Calculated properties

According to DFT (r2SCAN), the (001) face of Y₂Cr₂C₃ (space group C2/m, no. 12) (top layer Y, then C) has an out-of-plane displacement of outer yttrium atoms (positive away from the slab centre) of -0.06 angstrom.